{"formula": "KLaHf2O6", "sg": "Amm2, no. 38", "case": "initial space group Cm", "xc": "LAK", "remark": "doubtful: it includes the strain energy of another functional's geometry", "ΔH_f [eV per atom]": -3.69}
{"formula": "Cu2ZnSnSTe3", "sg": "Cm, no. 8", "xc": "MS0", "remark": "doubtful: it includes the strain energy of another functional's geometry", "ΔH_f [eV per atom]": -0.25}
{"formula": "Mg3LiCu2", "sg": "P4/mmm, no. 123", "xc": "r²SCAN+D3(BJ)", "remark": "doubtful: it includes the strain energy of another functional's geometry", "ΔH_f [eV per atom]": -0.06}
{"formula": "WPd", "sg": "P4/nmm, no. 129", "xc": "RPA@r²SCAN", "ΔH_f [eV per atom]": 0.13}
{"formula": "Ga2Al5P7", "sg": "R3m, no. 160", "xc": "HSE06 hybrid DFT", "ΔH_f [eV per atom]": -0.67}
{"formula": "HfTaO4", "sg": "P4/nmm, no. 129", "xc": "DFT (PBEsol)", "ΔH_f [eV per atom]": -3.01}
{"formula": "CrZrTaC3", "sg": "Imm2", "xc": "mBEEF", "remark": "doubtful: it includes the strain energy of another functional's geometry", "ΔH_f [eV per atom]": -0.43}
{"formula": "MoNb2AlC3", "sg": "R3m, no. 160", "xc": "DFT (PBEsol)", "ΔH_f [eV per atom]": -0.23}
{"formula": "TaPt6Sn", "sg": "P4/mmm, no. 123", "xc": "SCAN+rVV10", "ΔH_f [eV per atom]": -0.59}
{"formula": "Ru3Ir2PdNi6", "sg": "Pmm2", "xc": "HSE06 hybrid DFT", "ΔH_f [eV per atom]": 0.29}
{"formula": "AgTlTe2", "sg": "I-42d, no. 122", "xc": "r2SCAN meta-GGA", "ΔH_f [eV per atom]": -0.17, "lab value": "AgTlTe2 (phase not stated): formation enthalpy -71.5 kJ/mol (298 K, EMF)"}
{"formula": "LaPtGe", "sg": "P63/mmc, no. 194", "xc": "TM", "remark": "doubtful: it includes the strain energy of another functional's geometry", "ΔH_f [eV per atom]": -1.04}
{"formula": "YSc2Ge4", "sg": "Immm, no. 71", "xc": "PET-OMAD-S (machine-learned potential)", "ΔH_f [eV per atom]": -0.78}
{"formula": "AgIn3As2S2", "sg": "P-4m2, no. 115", "xc": "DFT (PBEsol)", "ΔH_f [eV per atom]": -0.30}
{"formula": "V3MoGe8", "sg": "Immm, no. 71", "xc": "SOGGA11", "remark": "doubtful: it includes the strain energy of another functional's geometry", "ΔH_f [eV per atom]": -0.22}
{"formula": "NiAgIr3", "sg": "Cm, no. 8", "xc": "RPA@r²SCAN", "remark": "doubtful: it includes the strain energy of another functional's geometry", "ΔH_f [eV per atom]": 0.22}
{"formula": "Zr2Ta2Ge3", "sg": "C2/m, no. 12", "xc": "DFT-LDA", "remark": "doubtful: it includes the strain energy of another functional's geometry", "ΔH_f [eV per atom]": -0.44}
{"formula": "Sr2YScCu4Zn4", "sg": "C2/m", "xc": "HSE06 hybrid DFT", "ΔH_f [eV per atom]": -0.22}
{"formula": "LiBi", "sg": "R-3m, no. 166", "xc": "SevenNet-l3i5 (machine-learned potential)", "ΔH_f [eV per atom]": -0.36}
{"formula": "RuPd2NiSi4", "sg": "Pm, no. 6", "xc": "r2SCAN meta-GGA", "ΔH_f [eV per atom]": -0.54}
{"formula": "Mg5Ir6Al", "sg": "Immm, no. 71", "xc": "vdW-DF-cx", "ΔH_f [eV per atom]": -0.37}
{"formula": "V3Nb3Ge2Si", "sg": "P-62m, no. 189", "case": "ferromagnetic", "xc": "DFT (PBEsol)", "ΔH_f [eV per atom]": -0.52}
{"formula": "Mn4PdAl5", "sg": "P4/mmm, no. 123", "xc": "PET-OMat-S (machine-learned potential)", "ΔH_f [eV per atom]": -0.41}
{"formula": "CaAu2Se2", "sg": "P-3m1, no. 164", "xc": "HSE06 hybrid DFT", "remark": "doubtful: it includes the strain energy of another functional's geometry", "ΔH_f [eV per atom]": -0.74}
{"formula": "Cs2NaRuC6N6", "sg": "Fm-3m, no. 225", "xc": "r2SCAN meta-GGA", "ΔH_f [eV per atom]": -0.23}
{"formula": "Pb3Sn2HgTe6", "sg": "C2/m, no. 12", "xc": "r2SCAN meta-GGA", "ΔH_f [eV per atom]": -0.33}
{"formula": "LaSnAgN", "sg": "Cmcm, no. 63", "xc": "SevenNet-l3i5 (machine-learned potential)", "ΔH_f [eV per atom]": -0.29}
{"formula": "C2HgN2S2", "sg": "C2/m, no. 12", "xc": "rev-vdW-DF2", "ΔH_f [eV per atom]": 0.25, "lab value": "formation enthalpy 200.8 kJ/mol (298.15 K)"}
{"formula": "ZrMo2Mn", "sg": "F-43m, no. 216", "xc": "RPA@PBEsol", "remark": "doubtful: it includes the strain energy of another functional's geometry", "ΔH_f [eV per atom]": 0.00}
{"formula": "RbTaI6", "sg": "C2/m, no. 12", "xc": "r²SCAN+D3(BJ)", "ΔH_f [eV per atom]": -1.09}
{"formula": "AuInGa4Se8", "sg": "P-42m, no. 111", "xc": "DFT (PBEsol)", "ΔH_f [eV per atom]": -0.48}
{"formula": "Ba2OSe", "sg": "P4/nmm, no. 129", "xc": "BEEF-vdW", "ΔH_f [eV per atom]": -2.38}